With DFT-PBEsol, we obtain for AlB4N5 (space group I-4) (+1.5% uniaxial strain along [001]) a hole conductivity effective mass (directional harmonic mean) of 0.612 m₀, an energy relative to the unstrained structure of 2.355 meV atom⁻¹ and a uniaxial stress (+ tensile, − compressive) of 7.820 GPa.